Computed values

Y4PdAg2Al (R-3m) by r²SCAN => unscreened plasma energy of free electrons 3.86 eV, least unscreened plasma energy over polarisations 3.50 eV, lowest plasmon 11.82 eV, plasmonic quality −ε1/ε2 at 633 nm 0.21, sunlight absorbed by an opaque piece 43 %, daylight through a 10 nm film 40 %